Simulation summary

* interstitial O in amorphous In-Ga oxide (In:Ga = 1:5), charge -2, as an oxide ion, with O bonded to Ga at 1.82 Å, Ga at 1.92 Å, In at 2.14 Å: r2SCAN meta-GGA (remark: a learned potential made the glass) ω_max of the defect (harmonic, host fixed) 701 cm-1, AIM charge q(O) of that atom -1.31 e
* gas-phase ion-pair formation e⁻ + BMe2Et → BMe2⁺ + C2H5⁻ + e⁻: PBE0-D3(BJ)//ωB97X-D3(BJ) (remark: not checked against measurements) 0 K thermochemical limit for the reaction 10.56 eV
* amorphous In-Ga-Zn-O (In:Ga:Zn = 1:2:1), Ga atom (neighbours O at 1.88, 1.92, 1.96, 1.97 and 1.98 Å; nearest metal Ga at 2.87 Å; 4.31 Å from the defect) at an O vacancy (charge +1; the missing O was bonded to 3 In; nearest metals In at 2.0 Å, In at 2.2 Å, In at 2.8 Å, Ga at 3.3 Å and Ga at 3.9 Å): HSE06 on r2SCAN geometries (remark: a learned potential made the glass; this form is never the stable one in HSE06) s-like net spin within the atom's PAW radius 0.004 electrons, p-orbital spin population in the atom's PAW sphere 0.000 electrons, d component of the site-projected spin magnetisation (PAW sphere) 0.001 electrons
* Pca2₁ ZrO2 with Ce on 12.5% of the cation sites, clustered on neighbouring sites, zero stress, Zr28Ce4O64 supercell, single domain, axis 1 ∥ long axis, axis 3 ∥ P (fluorite reference): r2SCAN+rVV10 (remark: not checked against measurements) piezoelectric coefficient d33 -3.3 pm/V, piezoelectric coefficient d31 -1.9 pm/V, piezoelectric coefficient d32 -3.1 pm/V, piezoelectric coefficient d15 -2.1 pm/V, piezoelectric coefficient d24 8.9 pm/V, thin-film piezoelectric coefficient d33,f along c, substrate-clamped -4.97 pm/V
* gas-phase silylation Al(CH3CH(CH3)O)(CH3)2 + Si2H6 → Al(CH3CH(CH3)O)(SiH3)(CH3) + SiH3CH3: ωB97M-V//ωB97X-D3(BJ) κ_Eckart (highest TS, 100 °C) 1.1, κ_Eckart (highest TS, 200 °C) 1, κ_Eckart (highest TS, 300 °C) 1, κ_Eckart (highest TS, 400 °C) 1
* Si(NH2)3(N(CH3)2) + H2O → CH3(NHCH3) + Si(OH)(NH2)3 (in water), 1 M undissociated species in pure water, implicit solvent only: PBE0-D3(BJ)/SMD//B3LYP-D4 (remark: checked against only a few measurements) reaction Gibbs energy ΔrG at 25 °C -65.8 kJ mol⁻¹
* Be-substituted rocksalt MgO (2 Be_Mg per 16-f.u. cell), +1% biaxially strained (111) film, modeled by one quasi-random P1 supercell: DFT (PBEsol) (remark: not checked against measurements) ΔE_strain relative to the unstrained structure 3.7 meV per formula unit, mean in-plane stress σ∥ (tension positive) 3.2 GPa
* 2H-WSe2 (P6_3/mmc), barium incorporated on the tungsten sublattice: HSE06 hybrid DFT shortest Ba–Se separation, defect charge 0 2.82 Å, barium displacement from the lattice site in the 0 charge state 0.36 Å, shortest Ba–Se separation, defect charge -1 2.85 Å, barium displacement from the lattice site in the -1 charge state 0.08 Å
* otherwise H-covered Si(110), band of the Si-H stretch of SiH bonded to three Si (one mode per cell) at the reacting site before the step SiH3CH3(g) → SiH2CH3* + H* (at two bonded surface atoms (bare Si and bare Si)), 1.3 nm² cell: rev-vdW-DF2 harmonic wavenumber 2082 cm-1
* CH3I* dissociation to CH3* + I* at the (110) surface of molybdenum: harmonic transition-state theory on RPBE//rev-vdW-DF2 log10 of the rate constant of the forward reaction in s⁻¹ at 200 °C 9.8, log10 of the rate constant of the forward reaction in s⁻¹ at 300 °C 10.4, log10 of the rate constant of the forward reaction in s⁻¹ at 400 °C 10.8, base-10 logarithm of the per-site reverse rate constant in s⁻¹ at 300 °C and unit coverages -5.9, log10 of the reactive uptake coefficient per gas-surface collision at T = 300 °C -0.4
* the aqueous cleavage of the Ti-O bond of Ti(OH)3-OSi(OH)3 (a cluster model of a silicate of Ti) by OH⁻, 3 further explicit waters, etchant at 1 mol/L, hydrolysis: ωB97M-V/SMD//B3LYP-D4 (remark: this method missed its lab check; the change with temperature is unreliable; the vibrations don't confirm a saddle; the metal has fewer neighbors than in many solids, so may react far more easily than its film; the metal may hold too few waters; ωB97M-V's barriers on metals are below measured ones; forms with a further bridge, which can be much lower, were left out) Gibbs free energy of activation ΔG‡ at 80 °C for the greatest climb from the reactants or any previously reached minimum 42.4 kJ mol⁻¹, decadic logarithm of the Eyring–Polanyi rate per bond in s⁻¹ at 80 °C with etchant at 1 mol dm⁻³ 6.6
* [Fe(C2H4N4)(OH)(H2O)4]²⁺ in aqueous solution, octahedral, sextet, ligand bound by 1 ring N, protonated at ring N; ligand, in any protonation state: 3-amino-1,2,4-triazole: ωB97M-V/SMD//B3LYP-D4 with no outer waters Wiberg bond index (WBI) for Fe–N(ligand ring) 0.33, Fe–hydroxido Wiberg BO 0.65, minimum iron–water Wiberg bond index 0.17, largest Fe–O(water) Wiberg bond index 0.21
* amorphous In-Ga-Zn-O (In:Ga:Zn = 3:1:1), O atom (bonded to 4 In; 2.75 Å from the defect) at interstitial H (charge -1; as H on metal; nearest metals In at 2.0 Å, In at 2.0 Å, In at 2.8 Å, In at 2.9 Å and In at 3.0 Å): HSE06 on r2SCAN geometries (remark: such values missed their lab check; a learned potential made the glass; usually not the lowest form at this charge; includes a lasting rearrangement of the glass) C_Q(¹⁷O) 2.15 MHz
* periclase (MgO), manganese incorporated on the magnesium sublattice, charge q = 0, 2S = 5, n_def = 1×10²⁰ cm⁻³: HSE06 (partly with r2SCAN force constants) + T-matrix and Boltzmann transport (remark: the same calculation in r2SCAN missed its lab check; leaves out scattering by the defect's spin or reorientation) mean phonon relaxation rate due to defect scattering at 2 THz 0.18 ns⁻¹, mean phonon relaxation rate due to defect scattering at 3 THz 1.2 ns⁻¹, mean phonon relaxation rate due to defect scattering at 4 THz 6.5 ns⁻¹, mean phonon relaxation rate due to defect scattering at 6 THz 160 ns⁻¹, mean phonon relaxation rate due to defect scattering at 8 THz 41 ns⁻¹, mean phonon relaxation rate due to defect scattering at 12 THz 63 ns⁻¹
* gas-phase protolysis Nb((CH3)3CN)(N(CH3)2)3 + HCOOH → Nb((CH3)3CN)(N(CH3)2)2(HCOO) + HN(CH3)2: collision theory for hard spheres 5 Å across (remark: not checked against measurements; no saddle was found, and the real rate may be far lower) log10 rate constant (upper bound, cm3 molecule-1 s-1, 100 °C, high-P limit) -9.5, log10 rate constant (upper bound, cm3 molecule-1 s-1, 200 °C, high-P limit) -9.4, log10 rate constant (upper bound, cm3 molecule-1 s-1, 300 °C, high-P limit) -9.4, log10 rate constant (upper bound, cm3 molecule-1 s-1, 400 °C, high-P limit) -9.3
* α-quartz SiO2 (P3221), C on O's site next to interstitial F, charge 0, spin 1/2, about C1 symmetry, nucleus: O with 2 Si at 1.61 Å, 2.77 Å from the atom with the most spin: DD-PBE0 on HSE06 geometries isotropic part of the ¹⁷O hyperfine tensor -6.68 MHz, ¹⁷O anisotropic hfi parameter (A∥ − a)/2 -2.55 MHz, ¹⁷O NQCC -4.93 MHz, net spin within the atom's Voronoi cell 0.016 electrons
* HfN (Fm-3m), titanium diffusion via vacancies, on the Hf sublattice, in a pair with one Hf vacancy: r2SCAN meta-GGA (remark: not checked against measurements; activation energies built on it missed their lab check) activation energy for migration in three dimensions 4.15 eV, energy of the highest solute–vacancy exchange transition state above the lowest-energy solute–vacancy pair 3.61 eV
* GaAs (F-43m), relaxed [100] tensile loading at a fixed hydrostatic pressure of 8 GPa, with the pressurized crystal as the stress and strain reference: r2SCAN meta-GGA lateral strain in the [010] direction at 15% elongation -4.2 %, lateral strain in the [010] direction at 17.5% elongation -4.7 %, lateral strain in the [010] direction at 20% elongation -5.2 %, lateral strain in the [010] direction at 22.5% elongation -5.6 %, lateral strain in the [010] direction at 25% elongation -6.2 %
* sapphire (Al2O3), vacancy-mediated gallium diffusion on the aluminum sublattice, path: the lowest for long-range travel, charge -3: r2SCAN meta-GGA (remark: a rival form or path lies close; not checked against measurements) pressure derivative of the migration barrier, dE_m/dP 5.3 Å3, dE_m/dε for in-plane biaxial strain, (001) plane (ε > 0 in tension) -25 meV/%, minimum strain derivative of the migration barrier over orientations, uniaxial stress along [100] (tensile strain positive) -40 meV/%, largest (most positive) strain coefficient of the migration energy among orientations, under uniaxial tension along [100] 42 meV/%
* fragmentation of surface-bound Mo(HCl)NCl2 into surface-bound MoNCl2 and HCl on the (001) face of beta-Mo2N terminated by molybdenum and nitrogen: RPBE//rev-vdW-DF2 (remark: this method puts whole depositions too far uphill; a bond is so stretched that an adsorbate may be little more than its pieces) surface reaction energy ΔE, each adsorbate in its own cell -0.12 eV
* Zn- and W-codoped o-ZrO2 (Pca2₁), Zn at 3.12% and W at 3.12% of the cation sublattice, zero external stress, one Zr30ZnWO64 SQS supercell, one domain, index 1 for the long axis and 3 for the polar axis, pointing along P relative to fluorite: HSE06 hybrid DFT (remark: not checked against measurements) piezoelectric coefficient d33 -2.0 pm/V, piezoelectric coefficient d31 -9.1 pm/V, piezoelectric coefficient d32 -2.6 pm/V, piezoelectric coefficient d15 -6.1 pm/V, piezoelectric coefficient d24 6.8 pm/V, thin-film piezoelectric coefficient d33,f along c, substrate-clamped -4.61 pm/V
* P4mm KNbO3(001) slab between two LaO-terminated LaNiO3(001) electrodes held at the same potential, 17 cation planes thick, ending in NbO2, cubic perovskite LaNiO3 strained to fit the film, abrupt single-domain model, planes counted from the interface that the polarization points away from: r2SCAN+rVV10 (remark: not checked against measurements) polar cation–anion offset (out of plane, cation plane no. 13) -0.05 Å, polar cation–anion offset (out of plane, cation plane no. 14) -0.05 Å, polar cation–anion offset (out of plane, cation plane no. 15) -0.10 Å, polar cation–anion offset (out of plane, cation plane no. 16) -0.09 Å, polar cation–anion offset (out of plane, cation plane no. 17) -0.17 Å
* 5-layer stack of WS2 in AbA CaC BcB CbC BcB stacking, atomic planes listed from the bottom, A/B/C for anions and a/b/c for cations: r2SCAN+rVV10 interlayer distance between the facing atomic planes of layers 1 and 2 from the bottom 3.126 Å, interlayer distance between the facing atomic planes of layers 2 and 3 from the bottom 3.117 Å, interlayer distance between the facing atomic planes of layers 3 and 4 from the bottom 3.126 Å, interlayer distance between the facing atomic planes of layers 4 and 5 from the bottom 3.135 Å
* gas-phase DEA reaction GeCl2(OH)2 + e⁻ → GeCl(OH)2⁻ + Cl: PBE0-D3(BJ)//ωB97X-D3(BJ) (remark: not checked against measurements) 0 K thermochemical limit for the reaction 0.97 eV
* As2Se3 (C2/m), antimony incorporated on the selenium sublattice, 4i lattice site bonded to 3 As, mean bond length 2.58 Å, formation energies referenced to the elements in their standard phases: r2SCAN+rVV10 with HSE06 band edges (remark: not checked against measurements) defect formation energy E^f for a mid-gap Fermi level 0.91 eV, preferred defect charge q with the electron chemical potential at mid-gap -1 e
* Pca2_1 HfO2 (001) slab in vacuum (6 cation layers), [001] polar axis, 1×2 in-plane cell, 2 × (OH⁻ added to the positive side, H⁺ to the negative side), 1 × Hf→Ca substitution and 1 × O vacancy in each 52 Å² cell, dopants at mid-thickness: r2SCAN on r2SCAN+rVV10 geometries (remark: not checked against measurements) solution energy (taking up rock-salt CaO and giving off monoclinic HfO2) -0.152 eV per Ca
* otherwise H-terminated 4H-SiC(000-1) with bilayer steps, reaction Si2H6(g) → SiH3* + SiH3* (dissociative adsorption) at two neighbouring atoms of a step's edge (bare Si and bare Si), 2.62 nm² surface cell: RPBE//r2SCAN+rVV10 (remark: not checked against measurements; a structure isn't fully relaxed; its electronic state is in doubt) reaction energy relative to the separated reactants -1.63 eV
* jacutingaite (Pt2HgSe3), r2SCAN-relaxed structure: r2SCAN + spin-orbit coupling Sharvin conductance per unit area through the (0001) plane 0.0725 ×10¹⁵ S/m², Sharvin conductance per unit area through the (10-10) plane 0.0961 ×10¹⁵ S/m², Sharvin conductance per unit area through the (11-20) plane 0.0966 ×10¹⁵ S/m², Sharvin conductance per unit area through the (10-11) plane 0.0825 ×10¹⁵ S/m²
* gas-phase dissociative ionization e⁻ + TiCp(OH)3 → Ti(OH)3 + Cp⁺ + 2 e⁻: ωB97M-V//ωB97X-D3(BJ) (remark: not checked against measurements) 0 K thermochemical limit for the reaction 11.10 eV
* amorphous In-Ga-Zn-O (In:Ga:Zn = 2:1:2), O atom (neighbours Ga at 1.87 Å (which has 4 O), Ga at 1.88 Å (4 O), Zn at 2.16 Å (5 O); 1.51 Å from the defect) at an O vacancy (charge +2; the missing O was bonded to 2 In, 1 Ga and 1 Zn; nearest metals Zn at 1.9 Å, Ga at 2.0 Å, In at 2.4 Å, In at 2.6 Å and Ga at 3.3 Å), broadened by 1 eV, energy scale aligned to the experimental peak of ZnO: r2SCAN with half a core hole (remark: such values missed their lab check; a learned potential made the glass) leading-edge position of the O K-edge XAS at σ_abs = 0.25 Mb 532.12 eV, centre of gravity of the oxygen K-edge X-ray absorption spectrum over 528–548 eV 538.66 eV, 1st peak energy in O K-XANES (of 3 peaks) 534.9 eV, O K-edge XAS peak position (peak 2 of 3) 539.0 eV, energy position of peak 3 of 3 in the O K-edge absorption spectrum 540.9 eV
* gas-phase reaction Al(tBu)3 + HF → Al(tBu)2F + isobutane: transition-state theory on PBE0-D3(BJ) (remark: not checked against measurements; the reactants first form a complex; the barrier from the reactants' complex may be much higher) log10 of the reaction frequency per molecule (s⁻¹) in 100 Pa of co-reactant at 200 °C 5.8, log10 of the reaction frequency per molecule (s⁻¹) in 100 Pa of co-reactant at 300 °C 5.3, log10 of the reaction frequency per molecule (s⁻¹) in 100 Pa of co-reactant at 400 °C 4.9
* Heusler InAg2Li, r2SCAN-relaxed structure: LAK Fermi velocity averaged over the Fermi surface 13.6 ×10⁵ m/s